DFT results

1. near-interface V_N in a SiO2/Si3N4 stack, layer: amorphous Si3N4, distance from interface 1: 3.1 Å, bonded atoms: 3 Si: HISS (remark: one site in one model; the same calculation in HSE06 missed its lab check) +1/0 CTL referenced to the VBM of amorphous Si3N4 2.39 eV, 0/-1 CTL referenced to the VBM of amorphous Si3N4 3.35 eV